Simulation summary

At the HSE06 level, a phosphorus–carbon defect pair (P_Si–C_Si) in zinc-blende SiGe (an ordered alloy) (remark: C_Si–P_Si(+1) can rearrange into a lower defect; C_Si(0) can rearrange into a lower defect; P_Si(+1) can rearrange into a lower defect) shows a pair binding energy (isolated defects minus complex) for C_Si^× + P_Si^• ⇌ (C_Si–P_Si)^• of 0.00 eV.

According to r2SCAN with HSE06 band edges, an oxygen monovacancy in natrotantite (Na2Ta4O11) (site 36f at 0.03 0.28 0.53, in the growth that favours it most) (remark: further charges may be stable) has an energy of defect formation with the Fermi level at the gap centre of -0.91 eV.

According to r2SCAN, a neutral erbium monovacancy in LiEr3Hg2 [Cmmm, #65] (site 4j at 0 0.17 0.5, Er-rich) has an E_f (unrelaxed) of 1.99 eV.

At the r2SCAN+rVV10 level, the BiSe2(20-3) surface [C2/m, #12] (Se-terminated, with Se and Se beneath, from the bulk band edges) shows an electron affinity χ of 4.90 eV.